DFT results

NiBiTe (11-20) surface (P3m1), thickness t = 8.0 Å by r²SCAN+rVV10 (remark: doubtful) -> density of states within about 0.2 eV of the Fermi energy 0.377 states/eV per atom
Ir3Cu2 (R-3m), (10-11) surface, 9.2 Å film by HSE06 -> density of states within about 0.2 eV of the Fermi energy 0.678 states/eV per atom
Sc$_{2}$Au$_{6}$In (C2/m) by r2SCAN -> density of states within about 0.2 eV of the Fermi energy 0.363 states/eV per atom
Si2Te3 (P-31m) by rVV10 -> density of states within about 0.2 eV of the Fermi energy 0.385 states/eV per atom, arithmetic mean of the Voigt and Reuss shear moduli 12.72 GPa, E$_{Hill}$ 33.66 GPa, elastic stiffness coefficient c$_{11}$ 72.01 GPa, elastic stiffness coefficient c$_{12}$ 29.42 GPa, elastic stiffness coefficient c$_{13}$ 16.84 GPa
PtNi8 (I4/mmm) by r2SCAN -> density of states within about 0.2 eV of the Fermi energy 1.240 states/eV per atom, spin polarization around the Fermi energy -77.07 %, arithmetic mean of the Voigt and Reuss shear moduli 101.9 GPa, E$_{Hill}$ 265.2 GPa, elastic stiffness coefficient c$_{11}$ 381.1 GPa, elastic stiffness coefficient c$_{12}$ 108.0 GPa
Zr$_{3}$ZnO (110) surface (Cmcm), thickness t = 12.9 Å by r2SCAN -> density of states within about 0.2 eV of the Fermi energy 0.763 states/eV per atom
MnPdAl$_{2}$ (110) surface (P4/mmm), thickness t = 6.0 Å by PBEsol -> density of states within about 0.2 eV of the Fermi energy 0.781 states/eV per atom, spin polarization around the Fermi energy -16.76 %, maximum local spin moment 2.935 μB
Sc2Al3Ge2 (C2/m), (100) surface, 9.6 Å film by PBEsol -> density of states within about 0.2 eV of the Fermi energy 0.568 states/eV per atom
ScCu$_{2}$Si (001) surface (Cmcm), thickness t = 9.5 Å by HISS -> density of states within about 0.2 eV of the Fermi energy 0.158 states/eV per atom
BaGa (100) surface (I4/mmm), thickness t = 3.7 Å by r2SCAN -> density of states within about 0.2 eV of the Fermi energy 1.212 states/eV per atom
WPt$_{2}$Cu (P4/mmm) by SOGGA -> density of states within about 0.2 eV of the Fermi energy 0.445 states/eV per atom, mean Fermi speed 5.813 10⁵ m/s
CaIrPtSi2 (P4/nmm) by PBEsol -> density of states within about 0.2 eV of the Fermi energy 0.370 states/eV per atom, arithmetic mean of the Voigt and Reuss shear moduli 64.15 GPa, E$_{Hill}$ 169.0 GPa, elastic stiffness coefficient c$_{11}$ 240.5 GPa, elastic stiffness coefficient c$_{12}$ 111.5 GPa, elastic stiffness coefficient c$_{13}$ 116.1 GPa
ScHfZn$_{2}$, (110)-oriented film, ~9 Å thick, outermost Hf replaced by Ag by optB88-vdW -> density of states within about 0.2 eV of the Fermi energy 0.767 states/eV per atom
MgGa$_{2}$Al$_{2}$ (100) surface (I4/mmm), thickness t = 10.3 Å by r2SCAN (remark: doubtful) -> density of states within about 0.2 eV of the Fermi energy 0.352 states/eV per atom
CoPtPdNi (I-4m2) by SOGGA -> density of states within about 0.2 eV of the Fermi energy 1.255 states/eV per atom, mean Fermi speed 2.831 10⁵ m/s, spin polarization around the Fermi energy -62.78 %, maximum local spin moment 1.918 μB
Y5Ir4Ni (P4/mmm), (110) surface, 7.1 Å film by HSE06 -> density of states within about 0.2 eV of the Fermi energy 0.418 states/eV per atom
BaMgAuZn (11-20) surface (R3m), thickness t = 7.0 Å by HSE12s+SOC (remark: doubtful) -> density of states within about 0.2 eV of the Fermi energy 0.526 states/eV per atom
RhCuSe$_{4}$ (100) surface (P2/m), thickness t = 4.8 Å by PBEsol -> density of states within about 0.2 eV of the Fermi energy 0.707 states/eV per atom
Zr$_{8}$NO$_{2}$, (10-10)-oriented film, roughly 12 angstroms thick, using the ordered phase's crystallographic axes, outermost oxygen atoms replaced by selenium by PBEsol -> density of states within about 0.2 eV of the Fermi energy 0.987 states/eV per atom
La$_{5}$P$_{4}$As, (001)-oriented film, ~11 Å slab cut parallel to {110} of the cubic parent structure, with Ce occupying the outermost La sites by r2SCAN -> density of states within about 0.2 eV of the Fermi energy 0.333 states/eV per atom, spin polarization around the Fermi energy 38.05 %, maximum local spin moment 0.996 μB
D023 MgAg$_{3}$ by r2SCAN -> density of states within about 0.2 eV of the Fermi energy 0.235 states/eV per atom
Sc$_{5}$SnTe$_{5}$ (100) surface (C2/m), thickness t = 12.2 Å by vdW-DF-C09 -> density of states within about 0.2 eV of the Fermi energy 0.416 states/eV per atom
CaNi$_{2}$P$_{4}$ (010) surface (Fddd), thickness t = 6.9 Å by PBEsol -> density of states within about 0.2 eV of the Fermi energy 0.384 states/eV per atom
Pd$_{3}$In (P6$_{3}$/mmc) by r²SCAN+rVV10 -> density of states within about 0.2 eV of the Fermi energy 0.688 states/eV per atom